DFT results

a free-standing (111) film of 5 cation layers cut from monoclinic (P21/c) Hf0.5Zr0.5O2, Hf and Zr in alternate planes, with 1 NH3 taken up on each face per 49 Å² cell; r²SCAN on r²SCAN+rVV10 geometries (remark: not checked against measurements); surface energy (mean of both faces, relative to the crystal and free NH3 at 0 K): 0.94 J/m²; energy relative to the bulk monoclinic (P21/c) phase and free NH3 at 0 K: 286.5 meV per cation; energy change from the bare film (per NH3 taken up, negative if favorable): -1.448 eV
freestanding ZrO$_2$ membrane with (001) faces and 5 cation layers, derived from the centrosymmetric Pbcn polymorph, indices in the a, b, c = 5.0, 5.6, 5.2 Å setting, adsorbate-free; PBEsol on r²SCAN+rVV10 geometries (remark: not checked against measurements; the Pbcn crystal isn't quite a minimum); surface energy (mean of both faces): 1.56 J/m²; energy relative to the bulk monoclinic (P21/c) phase: 709.3 meV per cation; magnitude of the difference between its faces' vacuum levels: 1.06 eV
substrate-free HfO$_2$ film with a thickness of 8 cation layers, cut parallel to the (110) plane of the polar Pca21 crystal, top and bottom surfaces each with 1 adsorbed H$_2$O per 36 Å² cell, polar direction c; LDA on r²SCAN+rVV10 geometries (remark: the same calculation in r2SCAN+rVV10 missed its lab check); surface energy (mean of both faces, relative to the crystal and free H2O at 0 K): 0.82 J/m²; energy change from the bare film (per H2O taken up, negative if favorable): -2.400 eV
isolated TiO$_2$(100) slab of 8 cation layers cleaved from bulk anatase (I41/amd), 2×1 supercell, 2 NH$_3$ adsorbed on each surface per 72 Å² cell; r²SCAN on r²SCAN+rVV10 geometries (remark: not checked against measurements); surface energy (mean of both faces, relative to the crystal and free NH3 at 0 K): 0.44 J/m²; energy change from the bare film (per NH3 taken up, negative if favorable): -0.772 eV